DFT results

InGa3Al2N6 (Cm, monoclinic) by MACE-MPA-0 (machine-learned potential) → lowest Γ-point phonon frequency excluding acoustic modes (imaginary reported as negative) 107.8 cm-1
shandite-type Ni3Sn2S2 (R-3m), at 15 GPa by LAK → DOS within ~0.2 eV of EF 0.349 states/eV per atom